Simulation summary

r2SCAN on r2SCAN+rVV10 geometries run on α-cristobalite SiO2(101) with 4.9 single silanols per nm², C atom (in a molecule with no bond to the surface; bonded to H and 2 N; C-N 1.32 to 1.36 Å) of intact adsorbed 1,2,4-triazole, coverage 0.61 per nm² finished: net Bader charge of the carbon atom in the ground state = 1.06 e, Bader charge on core-ionised C, counting the hole's positive charge = -0.20 e, gain in QTAIM electron population of the adsorbate due to the core hole (exaggerates the charge transfer) = 0.10
r2SCAN on r2SCAN+rVV10 geometries run on bare NiAl(110) surface, C atom (bonded to 2 H, O and C; one of 4 alike) of intact adsorbed Si(OEt)4, coverage 1.08 × 10¹⁴ cm⁻² (remark: partly dissociated, with a bond stretched by over 18%) finished: net Bader charge of the carbon atom in the ground state = 0.48 e, range of initial-state C 1s core-level shifts among like atoms (max − min) = 0.35 eV
r2SCAN on r2SCAN+rVV10 geometries run on amorphous Al₂O₃ with 7.2 OH groups/nm², C atom (in C3H7Cl2Si; bonded to 2 H and 2 C) of reacted Si(nPr)Cl3 (split into C3H7Cl2Si (on O) and Cl (with no bond to the surface)), coverage 0.90 × 10¹⁴ cm⁻² (remark: one small patch, and a learned potential made the glass; the surface is metastable, as it has a lower form; other products may be lower) finished: net Bader charge of the carbon atom in the ground state = 0.05 e, Bader charge on core-ionised C, counting the hole's positive charge = -1.07 e, gain in QTAIM electron population of the adsorbate due to the core hole (exaggerates the charge transfer) = 0.06
r2SCAN on r2SCAN+rVV10 geometries run on bare C54-TiSi2(001), C atom (in C4H10N; bonded to 3 H and C, and to Ti of the surface) of reacted Ta(NtBu)(NEt2)3 (split into C12H29N3Ta (on Si and Ti) and C4H10N (on Si and Ti)), coverage 0.64 per nm² (remark: the thin slab distorts; the surface is metastable, as it has a lower form; other products may be lower) finished: net Bader charge of the carbon atom in the ground state = -0.13 e, Bader charge on core-ionised C, counting the hole's positive charge = -1.14 e, gain in QTAIM electron population of the adsorbate due to the core hole (exaggerates the charge transfer) = 0.49
r2SCAN on r2SCAN+rVV10 geometries run on hydroxylated wurtzite ZnO(0001), with 5.6 bridging OH per nm², C atom (in C2F3O2; bonded to 2 O and C) of the adsorbed product of the step OH* + CF3COOH → O2CCF3* + H2O, coverage 0.92 per nm² (remark: the slab has an unscreened polarization field; the product may have lower forms) finished: net Bader charge of the carbon atom in the ground state = 1.79 e
r2SCAN on r2SCAN+rVV10 geometries run on pristine Rh(111), C atom (in C4H10AlO; bonded to 3 H and C; one of 2 alike) of reacted AlMe2(OiPr) (split into C4H10AlO (on Rh) and CH3 (on Rh)), coverage 1.01 × 10¹⁴ cm⁻² (remark: other products may be lower) finished: net Bader charge of the carbon atom in the ground state = 0.01 e, Bader charge on core-ionised C, counting the hole's positive charge = -1.12 e, gain in QTAIM electron population of the adsorbate due to the core hole (exaggerates the charge transfer) = 0.43
r2SCAN on r2SCAN+rVV10 geometries run on β-Si₃N₄ (0001) facet functionalized with NH₂ at 6.0/nm² and NH at 6.0/nm², C atom (in C4H12HfN2; bonded to 3 H and N; one of 4 alike) of the adsorbed product of the step N-H* + N-Hf(NMe2)3* → (N)2Hf(NMe2)2* + HNMe2 (earlier: Hf(NMe2)4 binds at N-H and loses NMe2 as HNMe2), coverage 0.67 × 10¹⁴ cm⁻² (remark: the product may have lower forms) finished: net Bader charge of the carbon atom in the ground state = 0.39 e, Bader charge on core-ionised C, counting the hole's positive charge = -0.76 e, gain in QTAIM electron population of the adsorbate due to the core hole (exaggerates the charge transfer) = 0.15, range of initial-state C 1s core-level shifts among like atoms (max − min) = 0.29 eV
r2SCAN on r2SCAN+rVV10 geometries run on fluorinated monoclinic HfO2(-111), with 18.3 F per nm², C atom (bonded to 3 H and O) of intact adsorbed MeOH, coverage 0.76 per nm² (remark: the surface is metastable, as it has a lower form; a bond of the surface opens) finished: net Bader charge of the carbon atom in the ground state = 0.36 e, Bader charge on core-ionised C, counting the hole's positive charge = -0.60 e, gain in QTAIM electron population of the adsorbate due to the core hole (exaggerates the charge transfer) = 0.13
r2SCAN on r2SCAN+rVV10 geometries run on bare AlN(101̄0) surface, C atom (in C4H13N2Si; bonded to 3 H and N; one of 4 alike) of reacted SiH(NMe2)3 (split into C4H13N2Si (on Al and N) and C2H6N (on Al)), coverage 1.08 × 10¹⁴ cm⁻² (remark: other products may be lower) finished: net Bader charge of the carbon atom in the ground state = 0.42 e, Bader charge on core-ionised C, counting the hole's positive charge = -0.75 e, gain in QTAIM electron population of the adsorbate due to the core hole (exaggerates the charge transfer) = 0.16, range of initial-state C 1s core-level shifts among like atoms (max − min) = 0.74 eV
DFT (r2SCAN) run on cubic RuAl in Pm3̄m, C at a vacancy trap on the Ru sublattice, C with 2 Al and 3 Ru neighbors finished: Bader charge on C = -1.46 e, QTAIM atomic basin volume of C = 11.1 Å3
r2SCAN on r2SCAN+rVV10 geometries run on pristine Ir(111), C atom (in C6H14NSi; bonded to H, N and 2 C; one of 2 alike) of reacted SiH3(NiPr2) (split into C6H14NSi (on Ir) and 3 × H (on Ir)), coverage 0.98 × 10¹⁴ cm⁻² (remark: other products may be lower; the hole is probably overscreened in this small cell; a charge-transfer final state, so the main line may lie higher) finished: Bader charge on core-ionised C, counting the hole's positive charge = -0.70 e, gain in QTAIM electron population of the adsorbate due to the core hole (exaggerates the charge transfer) = 0.50
r2SCAN on r2SCAN+rVV10 geometries run on pristine Mo(110), C atom (bonded to 3 H and Si; one of 3 alike) of intact adsorbed SiMe3(OMe), coverage 0.89 × 10¹⁴ cm⁻² finished: net Bader charge of the carbon atom in the ground state = -0.73 e, range of initial-state C 1s core-level shifts among like atoms (max − min) = 0.28 eV
r2SCAN on r2SCAN+rVV10 geometries run on Ru(0001) with a quarter monolayer of atomic oxygen adsorbed at hcp hollows in a (2×2) arrangement, C atom (bonded to 3 H and Ga; C-Ga 1.97 Å; one of 2 alike) of intact adsorbed GaMe3, coverage 0.99 × 10¹⁴ cm⁻² (remark: at best metastable, as a reacted form is lower) finished: net Bader charge of the carbon atom in the ground state = -0.39 e, Bader charge on core-ionised C, counting the hole's positive charge = -1.22 e, gain in QTAIM electron population of the adsorbate due to the core hole (exaggerates the charge transfer) = 0.29
r2SCAN (VASP) run on hexagonal Si in P6₃/mmc, C_Si at the (0001) I3 (T2) stacking fault, charge state 0 finished: QTAIM charge of C in the site adjacent to the fault plane = -2.4 e, d_min(C–Si) at the site closest to the fault plane = 2.007 angstrom, off-center displacement of C at the site closest to the fault plane = 0.01 angstrom, Bader charge of C far from the fault = -2.4 e, shortest C–Si bond length far from the fault = 2.006 angstrom, off-site shift Δr(C) at a site remote from the fault = 0.01 angstrom
r2SCAN on r2SCAN+rVV10 geometries run on gaseous ethylbenzene (PhEt), C atom (bonded to 3 H and C), isolated-molecule calculation finished: net Bader charge of the carbon atom in the ground state = 0.06 e, Bader charge on core-ionised C, counting the hole's positive charge = -1.10 e